Calculated properties

We ran HSE06 on antiperovskite Ca3SnO (Pm-3m) and found that its frequency of the lowest Γ-point optical mode (negative values denote imaginary frequencies) is 114.1 cm^-1.

We ran PBEsol on trigonal Al2 B1 P3 (P3m1) (under 3 GPa) and found that its frequency of the lowest Γ-point optical mode (negative values denote imaginary frequencies) is 81.86 cm^-1, its Tr(κ_L)/3 at 300 K is 34.08 W/(m·K), its phonon thermal conductivity perpendicular to the c-axis at 300 K is 35.85 W/(m·K), its c-axis phonon thermal conductivity κ_ph at T = 300 K is 30.54 W/(m·K) and its isotopically pure lattice thermal conductivity κ_pure at 300 K, averaged over x, y and z is 34.26 W/(m·K).

Experiment gives unstrained YVO4 (zircon type, I41/amd) a refractive index of 1.98 (at 589 nm, synthetic). When scheelite-type YVO4 (I41/a) (-1% biaxial strain in the (100) plane) is calculated with r²SCAN, the frequency of the lowest Γ-point optical mode (negative values denote imaginary frequencies) is 153.9 cm^-1, the average high-frequency dielectric constant is 4.629 and the directionally averaged long-wavelength refractive index is 2.151.

We ran optB88-vdW on rhombohedral Hf2 P1 S2 (R-3m) and found that its frequency of the lowest Γ-point optical mode (negative values denote imaginary frequencies) is 77.01 cm^-1.

When trigonal Cs2 La2 S1 Se3 (P3m1) is calculated with PBEsol, the frequency of the lowest Γ-point optical mode (negative values denote imaginary frequencies) is 32.06 cm^-1, the average high-frequency dielectric constant is 5.369, the directionally averaged long-wavelength refractive index is 2.317 and the birefringence (n_e − n_o) is -0.204.

We ran PBEsol on Ca2H2BrI (P4mm) and found that its frequency of the lowest Γ-point optical mode (negative values denote imaginary frequencies) is 67.09 cm^-1, its average high-frequency dielectric constant is 4.407, its directionally averaged long-wavelength refractive index is 2.099 and its birefringence (n_e − n_o) is -0.043.

We ran PET-MAD-S 1.6+D3(BJ) (machine-learned potential) on Ga8TeSe7 (P3m1) (+1.5% uniaxial strain along [11-20]) and found that its frequency of the lowest Γ-point optical mode (negative values denote imaginary frequencies) is 12.04 cm^-1.

When tetragonal Ga3 N4 Y1 (I-42m) (in the unit cell of InGa3N4) is calculated with r²SCAN+D3(BJ), the frequency of the lowest Γ-point optical mode (negative values denote imaginary frequencies) is 171.0 cm^-1, the average high-frequency dielectric constant is 5.910, the directionally averaged long-wavelength refractive index is 2.431 and the birefringence (n_e − n_o) is 0.011.

We ran r²SCAN on tetragonal Mo1 Pd1 Zr2 (P4/mmm) (in the unit cell of Ti2MoPd) and found that its frequency of the lowest Γ-point optical mode (negative values denote imaginary frequencies) is 128.4 cm^-1.

We ran PBEsol on Na2Ba2BiSb (P-4m2) and found that its frequency of the lowest Γ-point optical mode (negative values denote imaginary frequencies) is 26.76 cm^-1.

When ZnAs (Pbca) (at 16 GPa) is calculated with PBEsol, the frequency of the lowest Γ-point optical mode (negative values denote imaginary frequencies) is 35.69 cm^-1.

We ran HSE06 on monoclinic Au2 Cs1 K2 P2 Rb1 (Pm) (under biaxial strain of -2% in the (001) plane) and found that its frequency of the lowest Γ-point optical mode (negative values denote imaginary frequencies) is 39.60 cm^-1.

We ran SevenNet-0 (machine-learned potential) on L21 Co2FeAl (-0.75% uniaxial strain parallel to [111]) and found that its frequency of the lowest Γ-point optical mode (negative values denote imaginary frequencies) is 177.6 cm^-1.

We ran PBEsol on monoclinic Ba1 Br1 Cl1 H1 (Pm) (under biaxial strain of -0.5% in the (001) plane) and found that its frequency of the lowest Γ-point optical mode (negative values denote imaginary frequencies) is 44.35 cm^-1, its average high-frequency dielectric constant is 3.331 and its directionally averaged long-wavelength refractive index is 1.825.

We ran PBEsol on orthorhombic LaSe2 (lanthanum diselenide) (Immm) (under biaxial strain of +0.75% in the (010) plane) and found that its frequency of the lowest Γ-point optical mode (negative values denote imaginary frequencies) is 10.84 cm^-1.

When orthorhombic C2 Hf1 Nb1 Ta1 (Imm2) (under biaxial strain of +2% in the (001) plane) is calculated with MACE-MPA-0 (machine-learned potential), the frequency of the lowest Γ-point optical mode (negative values denote imaginary frequencies) is 104.4 cm^-1.

We ran r²SCAN+D3(BJ) on monoclinic Br1 Cl1 H1 Na1 (Cm) (under biaxial strain of +1.5% in the (100) plane, other dimensions fixed) and found that its frequency of the lowest Γ-point optical mode (negative values denote imaginary frequencies) is 71.16 cm^-1, its average high-frequency dielectric constant is 2.453 and its directionally averaged long-wavelength refractive index is 1.566.

We ran GAM on orthorhombic CsO (cesium peroxide) (Cmce) (+2.25% [010] uniaxial strain, lateral dimensions fixed) and found that its frequency of the lowest Γ-point optical mode (negative values denote imaginary frequencies) is 28.61 cm^-1.

When 2H beta-gallium selenide is calculated with PET-OMat-S+D3(BJ) (machine-learned potential), the frequency of the lowest Γ-point optical mode (negative values denote imaginary frequencies) is 18.52 cm^-1.

When trigonal S3 Se3 Sn2 Zr1 (P3m1) (under biaxial strain of +0.5% in the (0001) plane) is calculated with HSE06+D3(BJ), the frequency of the lowest Γ-point optical mode (negative values denote imaginary frequencies) is 24.85 cm^-1.

When ZrTe2S6 (C2/m) is calculated with r²SCAN+D3(BJ), the frequency of the lowest Γ-point optical mode (negative values denote imaginary frequencies) is -57.81 cm^-1.

We ran PBEsol on tetragonal O1 Se4 Zn5 (I-4m2) and found that its frequency of the lowest Γ-point optical mode (negative values denote imaginary frequencies) is 47.78 cm^-1.

We ran SevenNet-0 (machine-learned potential) on hexagonal Mo1 Ni3 (P63/mmc) and found that its frequency of the lowest Γ-point optical mode (negative values denote imaginary frequencies) is 91.24 cm^-1.

We ran r²SCAN on orthorhombic perovskite bismuth indate (Pna21) (under biaxial strain of -1.2% in the (001) plane) and found that its frequency of the lowest Γ-point optical mode (negative values denote imaginary frequencies) is 64.06 cm^-1, its average high-frequency dielectric constant is 5.391 and its directionally averaged long-wavelength refractive index is 2.322.